Calculated properties

[r2SCAN+rVV10 with HSE06 band edges] monoclinic Rb2TbScTe4 (space group P2/m, no. 10), Fe(Sc) center, defect formation energy minimized over growth conditions: formation energy with Fermi level at valence band top (charge +1) = 1.54 eV, formation energy with Fermi level at valence band top (charge 0) = 1.19 eV, formation energy with Fermi level at valence band top (charge -1) = 1.91 eV, formation energy with Fermi level at valence band top (charge -2) = 3.81 eV
[r2SCAN] rhombohedral Zr5CN4 (space group R-3m, no. 166), (0001) surface plane, Zr-terminated, with C beneath and, on the other side, N-terminated, with Zr, N and Zr beneath: mean surface energy = 2.73 J/m², mean tensile surface stress averaged over directions = -2.2 N/m